First-principles data

With transition-state theory on optB88-vdW//r2SCAN+rVV10, we obtain for the reaction O-H* + MoO2Cl2 → O-MoO2Cl* + HCl at a full inhibitor layer of bis(dimethylamino)dimethylsilane (bound by SiMe2(NMe2)2 + H* → SiC4H12N* + C2H7N; 1.7 per nm²), less one molecule per cell, on amorphous HfO2 with 6.7 OH per nm² (1.19 nm² cell, gas at 10 Pa) (remark: not checked against measurements; one patch of a glass that a learned potential made; with estimated vibrations) a Arrhenius activation energy of desorption of the gaseous product (400 °C) of 0.49 eV and a log10 of the rate constant of desorption of the gaseous product in s⁻¹ (400 °C) of 12.0.
With transition-state theory on rev-vdW-DF2//r2SCAN+rVV10, we obtain for the reaction Ru(EtCp)(C7H8)* + H2 → RuH(C7H8)* + EtCpH on wurtzite CoO(0001) with 5.7 bridging OH per nm² (a model of cobalt's native oxide), carrying the product of Ru(EtCp)2 → C14H17Ru* + H* (by C-H scission, and then H2O leaves to the gas, taking the surface's OH with it) (1.40 nm² cell, gas at 10 Pa) (remark: not checked against measurements; other bonds change too; the precursor's own reaction is doubtful; this method nearly closes the oxide's gap) a Arrhenius activation energy of desorption of the gaseous product (250 °C) of 0.69 eV and a log10 of the rate constant of desorption of the gaseous product in s⁻¹ (250 °C) of 10.9.
Calculations on the reaction [C4H9S]* + GaMe3 → Me* + [C4H9S]GaMe2 (GaMe3 = trimethylgallium) at a full inhibitor layer of butanethiol (bound by BuSH → C4H9S* + ½ H2; 5.6 per nm²) on bare TiN(100) (1.78 nm² cell, gas at 10 Pa) with transition-state theory on optB88-vdW//r2SCAN+rVV10 (remark: not checked against measurements; in the adsorbed product the ligand only bridges to the surface; the reference layer relaxed to a lower form; the separated products may be too high; with estimated vibrations) yield a Arrhenius activation energy of desorption of the gaseous product (250 °C) of 1.21 eV and a log10 of the rate constant of desorption of the gaseous product in s⁻¹ (250 °C) of 8.8.
With transition-state theory on optB88-vdW//r2SCAN+rVV10, we obtain for the reaction C5H14NSi* + H2 → SiMe3(NMe2) + H* at a full inhibitor layer of (dimethylamino)trimethylsilane (bound by SiMe3(NMe2) → SiC5H14N* + ½ H2; 2.0 per nm²) on pristine W(110) (1.48 nm² cell, gas at 10 Pa) (remark: r2SCAN+rVV10 missed its lab check on layers' densities and losses) a Arrhenius activation energy of desorption of the gaseous product (250 °C) of 1.00 eV and a log10 of the rate constant of desorption of the gaseous product in s⁻¹ (250 °C) of 9.2.
With transition-state theory on rev-vdW-DF2//r2SCAN+rVV10, we obtain for the reaction C3H9Si* + HNMe2 → C5H15NSi + H* (HNMe2 = dimethylamine) at a full inhibitor layer of (dimethylamino)trimethylsilane (bound by SiMe3(NMe2) + H* → SiC3H9* + C2H7N; 0.7 per nm²) on methylated a-SiO2 (SiOCH model) with 2.8 Si-CH3 and 1.4 OH per nm² (1.45 nm² cell, gas at 10 Pa) (remark: r2SCAN+rVV10 missed its lab check on layers' densities and losses; one patch of a glass that a learned potential made; the slab may have a lower form) a Arrhenius activation energy of desorption of the gaseous product (250 °C) of 0.63 eV and a log10 of the rate constant of desorption of the gaseous product in s⁻¹ (250 °C) of 12.1.
With transition-state theory on HSE06-D3(BJ)//r2SCAN+rVV10, we obtain for the reaction Mo(NMe2)3* + H2 → MoH(NMe2)2* + HNMe2 on Si(100)-(2×1), with one H on each dimer atom, carrying the product of Si-H* + Mo(NMe2)4 → Si-Mo(NMe2)3* + HNMe2 (1.18 nm² cell, gas at 10 Pa) (remark: not checked against measurements; the precursor's own reaction is doubtful) a Arrhenius activation energy of desorption of the gaseous product (250 °C) of 0.64 eV and a log10 of the rate constant of desorption of the gaseous product in s⁻¹ (250 °C) of 11.0.
With transition-state theory on optB88-vdW//r2SCAN+rVV10, we obtain for the reaction [C2H5O]* + HfCl4 → Cl* + [C2H5O]HfCl3 at a full inhibitor layer of ethanol (bound by EtOH + OH* → C2H5O* + H2O; 3.4 per nm²), less one molecule per cell, on a-MoO3 with 4.1 OH/nm² (Mo native oxide model) (1.46 nm² cell, gas at 10 Pa) (remark: not checked against measurements; in the adsorbed product the ligand only bridges to the surface; one patch of a glass that a learned potential made; other bonds change too; with estimated vibrations) a Arrhenius activation energy of desorption of the gaseous product (250 °C) of 1.82 eV and a log10 of the rate constant of desorption of the gaseous product in s⁻¹ (250 °C) of 2.1.
With transition-state theory on optB88-vdW//r2SCAN+rVV10, we obtain for the reaction [C4H9S]* + MoCl5 → Cl* + [C4H9S]MoCl4 at a full inhibitor layer of butanethiol (bound by BuSH → C4H9S* + ½ H2; 5.4 per nm²) on bare Pt(111) (1.67 nm² cell, gas at 10 Pa) (remark: not checked against measurements; each molecule is taken to wait as the bound ion; its electronic state is in doubt; the separated products may be too high; with estimated vibrations) a Arrhenius activation energy of desorption of the gaseous product (400 °C) of 1.39 eV and a log10 of the rate constant of desorption of the gaseous product in s⁻¹ (400 °C) of 9.6.
With transition-state theory on rev-vdW-DF2//r2SCAN+rVV10, we obtain for the reaction C8H17S* + H2O → OctSH + OH* at a full inhibitor layer of 1-octanethiol (bound by OctSH → C8H17S* + ½ H2; 6.1 per nm²) on pristine Cu(111) (1.48 nm² cell, gas at 10 Pa) (remark: r2SCAN+rVV10 missed its lab check on layers' densities and losses) a Arrhenius activation energy of desorption of the gaseous product (250 °C) of 1.26 eV and a log10 of the rate constant of desorption of the gaseous product in s⁻¹ (250 °C) of 9.1.
With transition-state theory on optB88-vdW//r2SCAN+rVV10, we obtain for the reaction O-H* + HfCp2Cl2 → O-Hf(C5H5)2Cl* + HCl (HfCp2Cl2 = dichlorobis(cyclopentadienyl)hafnium) on disordered RuO2 layer on Ru(0001), with 3.8 OH per nm² (a model of ruthenium's native oxide) (1.57 nm² cell, gas at 10 Pa) (remark: not checked against measurements; its electronic state is in doubt; one patch of a glass that a learned potential made) a Arrhenius activation energy of desorption of the gaseous product (250 °C) of 0.52 eV and a log10 of the rate constant of desorption of the gaseous product in s⁻¹ (250 °C) of 10.2.
Calculations on the reaction C2H5O* + H2O → EtOH + OH* at a full inhibitor layer of ethanol (bound by EtOH + OH* → C2H5O* + H2O; 4.5 per nm²) on hydroxylated m-ZrO2(-111), bridging OH coverage 4.5 nm⁻² (1.33 nm² cell, gas at 10 Pa) with transition-state theory on HSE06-D3(BJ)//r2SCAN+rVV10 (remark: r2SCAN+rVV10 missed its lab check on layers' densities and losses; other bonds change too) yield a Arrhenius activation energy of desorption of the gaseous product (250 °C) of 0.67 eV and a log10 of the rate constant of desorption of the gaseous product in s⁻¹ (250 °C) of 11.5.
Calculations on the reaction Ru(PhEt)(Et-chd) → Ru(PhEt)* + Et-chd (Ru(PhEt)(Et-chd) = (1-ethyl-1,4-cyclohexadiene)(ethylbenzene)ruthenium) on bare amorphous Al2O3 surface (1.11 nm² cell, gas at 10 Pa) with transition-state theory on ωB97M-V//r2SCAN+rVV10 (remark: not checked against measurements; one patch of a glass that a learned potential made) yield a Arrhenius activation energy of desorption of the gaseous product (250 °C) of 0.98 eV and a log10 of the rate constant of desorption of the gaseous product in s⁻¹ (250 °C) of 7.3.
Calculations on the reaction N-H* + Si(NCO)4 → N-Si(NCO)3* + HNCO on a-Si3N4 slab terminated by NH2 (4.3 nm⁻²) and NH (4.3 nm⁻²) (1.16 nm² cell, gas at 10 Pa) with transition-state theory on rev-vdW-DF2//r2SCAN+rVV10 (remark: not checked against measurements; its edge-sharing tetrahedra may be unusually reactive; one patch of a glass that a learned potential made; the slab has a lower form) yield a Arrhenius activation energy of desorption of the gaseous product (250 °C) of 0.40 eV and a log10 of the rate constant of desorption of the gaseous product in s⁻¹ (250 °C) of 12.5.
Calculations on the reaction C3H9OSi* + H* → C3H10OSi at a full inhibitor layer of (dimethylamino)trimethylsilane (bound by SiMe3(NMe2) + H* → SiC3H9* + C2H7N; 2.8 per nm²) on hydroxylated wz-ZnO(0001) slab with a bridging OH surface density of 5.6 nm⁻² (1.44 nm² cell) with transition-state theory on r2SCAN+rVV10 (remark: this method missed its lab check on layers' densities and losses; the polar slab has an unscreened field) yield a Arrhenius activation energy of desorption of the gaseous product (250 °C) of 1.50 eV, a log10 of the prefactor of desorption of the gaseous product in s⁻¹ (250 °C) of 18.2 and a log10 of the rate constant of desorption of the gaseous product in s⁻¹ (250 °C) of 3.8.
Calculations on the reaction O-H* + Mo(MeCp)(CO)2(NO) → O-Mo(CO)2(NO)* + MeCpH (Mo(MeCp)(CO)2(NO) = dicarbonyl(methylcyclopentadienyl)(nitrosyl)molybdenum) on amorphous WO3 slab with a surface OH density of 4.1 per nm², modeling the native oxide on tungsten (1.46 nm² cell, gas at 10 Pa) with transition-state theory on rev-vdW-DF2//r2SCAN+rVV10 (remark: not checked against measurements; one patch of a glass that a learned potential made) yield a Arrhenius activation energy of desorption of the gaseous product (250 °C) of 0.57 eV and a log10 of the rate constant of desorption of the gaseous product in s⁻¹ (250 °C) of 12.5.
With transition-state theory on optB88-vdW//r2SCAN+rVV10, we obtain for the reaction Mo(PhEt)2 → Mo(PhEt)* + PhEt (Mo(PhEt)2 = bis(ethylbenzene)molybdenum) on (0001)-oriented 4H-SiC whose topmost Si atoms each carry one OH (0.98 nm² cell, gas at 10 Pa) (remark: not checked against measurements; on the hexagonally stacked one of this polytype's two terraces; the path was followed in a higher electronic state) a Arrhenius activation energy of desorption of the gaseous product (250 °C) of 0.77 eV and a log10 of the rate constant of desorption of the gaseous product in s⁻¹ (250 °C) of 9.8.